rVV10 predicts that W3MoS8 (P-6m2) has an average volume per atom of 18.6 Å^3/atom.

PBEsol predicts that trigonal CrFeSTe (P3m1, #156) has an average volume per atom of 16.2 Å^3/atom.